RuTi [Pm-3m, #221], zinc impurity atoms dissolved, chemical potentials bounded by the elemental phases or spontaneous vacancy formation, competing compounds not considered | PBEsol on r²SCAN geometries (remark: the same calculation in r2SCAN missed its lab check; this route is in doubt) | equilibrium activation energy of diffusion by Ru vacancies, from its most stable site (Ru-rich): 8.74 eV | equilibrium activation energy of diffusion by Ru vacancies, from its most stable site (Ti-rich): 5.24 eV
RuSi [Pm-3m, #221], rhenium impurity atoms dissolved, chemical potentials bounded by the elemental phases or spontaneous vacancy formation, competing compounds not considered | RPBE on r²SCAN geometries (remark: the same calculation in r2SCAN missed its lab check) | equilibrium activation energy of diffusion by Ru vacancies, from its most stable site (Ru-rich): 5.26 eV | equilibrium activation energy of diffusion by Ru vacancies, from its most stable site (Si-rich): 4.79 eV
Ru2Al3 [I4/mmm, #139], iridium impurity atoms dissolved, chemical potentials bounded by the elemental phases or spontaneous vacancy formation, competing compounds not considered | RPBE on r²SCAN geometries (remark: the same calculation in r2SCAN missed its lab check) | equilibrium activation energy of diffusion by Ru vacancies, from its most stable site (Ru-rich): 5.48 eV | equilibrium activation energy of diffusion by Ru vacancies, from its most stable site (Al-rich): 3.80 eV